Simulation summary

Q: What does CHGNet 0.3.0 (machine-learned potential) give for the vanadium niobium oxide VNbO4 (Cmmm) (ε_[100] = -2%, uniaxial)?
A: The average volume per atom is 11.4 Å³/atom.